First-principles data

Q: What does HSE06 give for molybdenum diphosphide (MoP2) (#36) (+2% (100) biaxial strain)?
A: The atomic volume is 14.8 Å³ per atom.

Task: estimate the r²SCAN result for CoFeBaP2 (#119).
Answer: softest optical mode frequency at q = 0 (negative if unstable) 99.03 cm⁻¹

Q: What does PBEsol give for Zn3HgSe3Te (#156)?
A: The C44 is 18.59 GPa, the VRH Poisson's ratio is 0.325, the polycrystalline longitudinal sound velocity is 3.692 km s⁻¹, the transverse sound velocity vt of the polycrystalline aggregate is 1.878 km s⁻¹ and the Debye temperature from elastic wave velocities is 213.5 K.

Q: What does PBEsol give for Ca2Pd2Cd (Immm)?
A: The resistivity ρ at 300 K is 7.8 μΩ·cm.

Q: What does r2SCAN+SOC give for WTa5CN5 (#156)?
A: The atomic volume is 10.8 Å³ per atom.

Q: What does HSE06 give for GaAlPt5 (#123) (remark: without LO-TO splitting)?
A: The highest optical phonon frequency at Γ is 249 cm⁻¹.

Q: What does SevenNet-l3i5 (machine-learned potential) give for Sr2Zn2OSe2F2 (I4/mmm)?
A: The atomic volume is 18.2 Å³ per atom.

Task: estimate the r2SCAN+D3(BJ) result for PF3 (Ama2) (at 0.5 GPa).
Answer: calculated VBM–CBM gap 6.15 eV